First-principles data

- gas-phase dissociative electron attachment e⁻ + Si(SiMe3)F2 → SiF2⁻ + SiMe3: CCSD(T)//ωB97X-D3(BJ) (remark: not checked against measurements) thermochemical threshold energy at 0 K 1.10 eV
- metal-insulator-metal stack of monoclinic (010) ZrO$_{2}$ with (001) TiN electrodes and an additional oxygen dose of 5.5 × 10¹⁴ atoms/cm², O atom (bonded to 1 Ti at 2.01 Å and 3 Zr at 2.30 to 2.48 Å; 4.0 Å from the defect's centre; 2.1 Å into the monoclinic ZrO2(010) from the electrode's outer plane) at an O vacancy (2.0 Å into the monoclinic ZrO2(010) from the electrode's outer plane) in a stack: PBEsol ΔSCF on r2SCAN geometries (remark: atoms' shifts narrowly missed their lab check; one small model of the interface; includes a wider rearrangement of the stack; atoms move off their sites; the defect has rebonded away from its first site) core-level O 1s binding-energy shift (relative to the same atom without the defect) -0.19 eV, initial-state part of the O 1s shift (relative to the same atom without the defect) -0.12 eV, final-state (screening) part of the O 1s shift (relative to the same atom without the defect) -0.07 eV
- low-density a-InGaZnO$_{4}$ model with ρ = 5.53 g·cm⁻³, O atom (neighbours Ga at 1.84 Å (which has 4 O), Ga at 1.87 Å (4 O), In at 2.18 Å (6 O)), pristine, quenched model 4, 1 eV broadening, energies calibrated against the measured ZnO peak: r2SCAN with a full core hole (remark: such values missed their lab check; a learned potential made the glass) onset of the O K-edge absorption (where the cross-section reaches 0.25 Mb) 532.56 eV, centroid of the O K-edge absorption (over 528 to 548 eV) 538.58 eV, peak energy of the O K-edge absorption (1st of 3 peaks) 534.2 eV, peak energy of the O K-edge absorption (2nd of 3 peaks) 536.8 eV, peak energy of the O K-edge absorption (3rd of 3 peaks) 545.7 eV
- SiH$_{4}$* → SiH$_{3}$* + H* on Mo(110) already carrying 10.7 × 10¹⁴ O adatoms/cm², slab cell with a surface area of 1.12 nm²: RPBE//rev-vdW-DF2 (remark: the layer has a lower arrangement that the search missed; it binds differently on the clean surface; the clean surface's value is doubtful) energy of the transition state less that on the clean surface, both relative to the gas 2.42 eV